{"formula": "a-In–Ga–Zn–O with cation ratio In:Ga:Zn = 3:1:1", "case": "Zn atom (bonded to 4 O; to 5 O without the defect; 2.61 Å from the defect) at an O vacancy (charge 0; the missing O was bonded to 2 In and 2 Zn; nearest metals In at 1.7 Å, Zn at 2.1 Å, In at 2.2 Å, Zn at 2.6 Å and Ga at 3.2 Å)", "xc": "LAK on r²SCAN geometries", "remark": "such values missed their lab check; a learned potential made the glass", "quadrupole coupling C_Q of ⁶⁷Zn [MHz]": 14.9}
{"formula": "gas-phase dissociative electron attachment e⁻ + InMe2(nPr) → InMe2⁻ + nPr", "xc": "CCSD(T)//ωB97X-D3(BJ)", "remark": "not checked against measurements", "thermochemical threshold energy at 0 K [eV]": 1.26}
{"formula": "bare (100)-oriented silicon surface with asymmetric dimers in a primitive (2×2) pattern", "case": "surface Si atom (bonded to 3 Si, and to C of the adsorbate; 0.2 Å below the adsorbate-free surface's top heavy atom) beside reacted AlMe2Cl (split into CH3AlCl (on Si) and CH3 (on Si)), θ = 0.85 nm⁻²", "xc": "PBEsol ΔSCF on r²SCAN+rVV10 geometries", "remark": "its lab check passed, but had no case like this; other products may be lower", "core-level Si 2p3/2 binding energy (from the vacuum level of the adsorbate-free surface, calibrated to one measured line) [eV]": 104.51, "core-level Si 2p3/2 binding-energy shift (relative to the substrate's own line) [eV]": 0.17}
{"formula": "Σ51 [1-10](117) symmetrical tilt grain boundary in face-centered cubic gold", "xc": "r2SCAN", "remark": "not checked against measurements", "work of separation to the crystal's plain, relaxed faces [J/m²]": 1.79, "work of cleaving the perfect crystal on the boundary's planes [J/m²]": 2.13}